{"compound": "defect complex of N_O and H near the interface of amorphous HfO2 on amorphous In3GaZn2O8", "system": "6.4 Å into the a-In3GaZn2O8 from interface 1", "method": "TASK", "remark": "one site in one model; one charge is only metastable; the glass itself may hold the carrier; the passivant doesn't stay bonded at the defect; includes a wider rearrangement of the stack; its depth differs with its charge; the same calculation in HSE06 missed its lab check", "defect level (+6/+4) above E_V of a-In3GaZn2O8 [eV]": -0.46, "defect level (+5/+4) above E_V of a-In3GaZn2O8 [eV]": -0.92}